formula	symmetry	case	method	remark	result
AlGa3PSb3	P3m1	(11-20) slab, t_film = 4.2 Å	hybrid DFT (HSE06)	-	calculated energy gap 2.1 eV
AlTi2C MAX phase	-	Sc substitutional on Ti, x_Sc = 6.25%	DFT (r2SCAN)	-	density of states within about 0.4 eV of the Fermi energy 0.383 states/eV per atom
Al3Cu2Sr4	C2/m	(010) slab, t_film = 6.0 Å	hybrid DFT (HSE06)	-	work function Φ 2.6 eV
Bi2MnMgS4Br2	C2/m	P substitutional on S (4-fold site), 1 out of 12	hybrid DFT (HSE06)	not the ground state	calculated largest gap near EF 1.071 eV; calculated electronic gap between occupied and empty levels 0.617 eV; total magnetic moment per cell 14 μB; maximum atom-resolved spin moment 4.507 μB